Computed values

KBa2IrO4 [I4/mmm]; r²SCAN shifted to the HSE06 gap; long-wavelength refractive index 2.06; clamped-ion dielectric permittivity ε(∞) 4.26; n(589 nm) 2.17; Δn(λ → ∞) 0.169; birefringence Δn at 589 nm 0.203; direct absorption edge (α = 1 μm⁻¹) 2.30 eV
AuTeBr [P21/c]; r²SCAN+rVV10; electric field gradient Vzz at Te -33.1 ×10²¹ V/m²; η of the EFG at Te 0.34; electric field gradient Vzz at Br 38.7 ×10²¹ V/m²; η of the EFG at Br 0.10; magnitude of e²qQ/h at the Br site 289 MHz; highest ν_NQR(Br) 145 MHz
Nb2Mo8Ga [C2/m]; DFT-r2SCAN; reflectivity (450 nm) 58 %; reflectivity (550 nm) 62 %; reflectivity (633 nm) 64 %; reflectivity (650 nm) 64 %
CrRhPt4 [Fddd]; DFT-r2SCAN; electric field gradient Vzz at Rh 1.40 ×10²¹ V/m²; η of the EFG at Rh 0.56
SrPd2Bi2 [P4/nmm]; r²SCAN+rVV10; abs. cross section per particle volume (small sphere in water, 400–700 nm) 27 μm²/μm³; abs. cross section per particle volume (small sphere in water, 700–1350 nm) 6.0 μm²/μm³
TlCaSBr [R3m]; r²SCAN+rVV10; energy spacing of the two uppermost valence bands 0.69 eV
Sr12Cu6In [Im-3]; DFT-r2SCAN; color coordinate L* 80; redness (a*) -2; color parameter b* 10; CIELAB chroma C* 10
ScCu5Sn2 [P4/mmm]; DFT-r2SCAN; real part ε1 of the complex permittivity for 633 nm light -9.0; optical dielectric constant (imaginary part, 633 nm) 23